Simulation summary

| crystal | space group | system | functional | remark | result |
|---|---|---|---|---|---|
| gaseous WF6(PMe3) | - | name: hexafluoro(trimethylphosphine)tungsten | ωB97M-V without VV10//ωB97X-D3(BJ) | - | electric dipole moment 7.49 D |
| tetragonal Al₃Ta | I4/mmm, No. 139 | Nᵢ center, Strukturbericht D0_22 | PBEsol + defect scattering theory | not checked against measurements; only the initial slope, as a whole at.% may add far less; spin-orbit coupling would change it | average residual resistivity per at.% over crystal directions, dilute limit 37.5 μΩ cm per at.% |
| single gas-phase pair of neutral Rb and Os atoms | - | unrestricted formalism, lowest electronic state obtained | scalar-relativistic r2SCAN | - | spin-squared expectation value ⟨S²⟩ at 2.4 Å 3.80; spin-squared expectation value ⟨S²⟩ at 2.6 Å 3.80 |
| an isolated pair of neutral C and Si atoms | - | lowest electronic state found, the interaction energy over the bare nuclei's repulsion | scalar-relativistic r2SCAN | not checked against measurements | φ(r = 0.07 Å) 0.630; φ(r = 0.1 Å) 0.535; φ(r = 0.125 Å) 0.470; φ(r = 0.15 Å) 0.417; φ(r = 0.2 Å) 0.337; φ(r = 0.25 Å) 0.278 |